Simulation summary

Task: estimate the HSE result for N substituting for O (next to 1 Mg, 2 Sn and 1 Zn) in MgZn3Sn2O8 (space group C2/m) (1 in 16).
Answer: calculated gap between filled and empty levels 1.797 eV, net spin moment of the cell 1 μB and largest spin moment on one atom 0.574 μB

Task: estimate the r²SCAN+SOC result for a neutral hafnium antisite on the tellurium site (site 4 of 4) in Hf3TiSe4Te4 (space group P3m1) (36-atom supercell, elemental reference states) (remark: doubtful: it includes the strain energy of another functional's geometry).
Answer: defect formation energy 3.65 eV

Q: What does GGA-PBEsol give for the neutral cesium vacancy in CsMnAs (space group P4/nmm) (24-atom simulation cell)?
A: The mean outward shift of the defect site's first shell of neighbours is 0.000 Å and the largest shift of a host atom is 0.035 Å.

Q: What does optB88-vdW give for the (110) surface of Ca2YAg (space group P4mm) (12.9 Å film)?
A: The work function is 2.97 eV.

Task: estimate the r²SCAN+rVV10 result for an iron-on-zinc substitution in monoclinic zinc tungsten oxide (1 of 4 replaced).
Answer: net spin moment of the cell 4 μB and largest spin moment on one atom 3.535 μB

Task: estimate the r²SCAN result for a neutral tellurium antisite on the scandium site (site 2 of 3) in Sc5SbTe5 (space group P-1) (33-atom simulation cell).
Answer: density of states within about 0.4 eV of the Fermi level 0.272 states/eV per atom

Task: estimate the vdW-DF result for the (110) HgTl surface (space group Pm-3m) (8.0 Å thick layer).
Answer: work function 3.17 eV

Task: estimate the r²SCAN+SOC result for the neutral titanium vacancy (next to 6 N) in Ti3TaC2N2 (space group R-3m) (32-atom supercell, elemental reference states).
Answer: defect formation energy 3.88 eV

Task: estimate the r²SCAN result for a molybdenum-on-niobium substitution in Hf4NbC5 (space group I4/m) (1 of 4 replaced).
Answer: lattice constant a 7.267 Å, lattice constant c 4.598 Å, mean distance from the doped site to its 6 nearest neighbours 2.272 Å and change in volume per atom -0.498 %

Q: What does GGA-PBEsol give for CaSn2Te3 (space group P-3m1) (remark: without LO-TO splitting)?
A: The top optical phonon is 185 cm-1.

Task: estimate the PET-OMAD-S (machine-learned potential) result for a germanium-on-silicon substitution (next to 1 Mo, 5 Si and 4 W) in HfW2MoSi8 (space group Fmmm) (1 of 16 replaced).
Answer: substitution energy 0.62 eV

Task: estimate the OFR2 result for a palladium-on-aluminum substitution (next to 8 Al and 4 Rh) in Rh2Al5 (space group P63/mmc) (1 of 20 replaced).
Answer: density of states within about 0.4 eV of the Fermi level 0.312 states/eV per atom

Task: estimate the HSE result for the (010) surface of CaYPt2 (space group Amm2) (9.6 Å film).
Answer: density of states within about 0.2 eV of the Fermi level 0.452 states/eV per atom

Task: estimate the revTPSS result for the neutral promethium self-interstitial in hexagonal promethia (30-atom simulation cell) (remark: doubtful; 4f moments left out).
Answer: net spin moment of the cell 0.625 μB and largest spin moment on one atom 0.189 μB

Q: What does r²SCAN give for a neutral Ag vacancy in YScAgIn (space group F-43m) (32-atom cell)?
A: The mean outward shift of the defect site's first shell of neighbours is -0.018 Å and the largest shift of a host atom is 0.060 Å.

Task: estimate the WC result for W substituting for Ta in TiTaRuCo (space group Pmmm) (1 in 8).
Answer: density of states within about 0.4 eV of the Fermi level 0.853 states/eV per atom, spin polarisation near the Fermi level 10.61 %, net spin moment of the cell 13.11 μB and largest spin moment on one atom 1.313 μB

Q: What does r²SCAN give for a gold-on-cobalt substitution (next to 9 Co, 1 Fe and 2 Ni) in FeCo7Ni2 (space group P-1) (1 of 21 replaced)?
A: The lattice constant a is 4.308 Å, the lattice constant b is 4.348 Å, the lattice constant c is 6.581 Å, the mean distance from the doped site to its 12 nearest neighbours is 2.577 Å and the change in volume per atom is 2.309 %.

Task: estimate the HSE result for a tellurium-on-arsenic substitution in In2Al2P3As (space group Fmm2) (1 of 4 replaced).
Answer: calculated widest gap near the Fermi level 1.791 eV and calculated gap between filled and empty levels 0.000 eV

Task: estimate the HSE result for a bismuth-on-tellurium substitution in Ba2SeTe (space group R-3m) (1 of 7 replaced).
Answer: calculated widest gap near the Fermi level 1.326 eV, calculated gap between filled and empty levels 0.000 eV, net spin moment of the cell 1 μB and largest spin moment on one atom 0.579 μB

Task: estimate the optB88-vdW result for the neutral titanium vacancy in Hf2TiCN2 (space group P-3m1) (24-atom simulation cell).
Answer: density of states within about 0.4 eV of the Fermi level 0.210 states/eV per atom

Task: estimate the GGA-PBEsol result for the (110) Sc2CrF8 surface (space group C2/m) (15.3 Å thick layer).
Answer: surface energy 0.59 J/m2

Task: estimate the PBEsol+DMFT result for Ba2LaRuO6 (space group R-3) (remark: not the ground state).
Answer: largest lasting moment of a d shell in the paramagnet 2.404 μB and largest instantaneous moment of a d shell 2.716 μB

Task: estimate the DFT-LDA result for Co substituting for Rh in RhSn (space group P-3m1) (1 in 18).
Answer: density of states within about 0.4 eV of the Fermi level 0.438 states/eV per atom

Q: What does GGA-PBEsol give for WMo2Co2 (space group I4mm)?
A: The energy of formation is 0.08 eV/atom.